SnGe4Si7 in Cm by DFT (LDA) (remark: doubtful: it includes the strain energy of another functional's geometry) → ΔH_f 0.06 eV per atom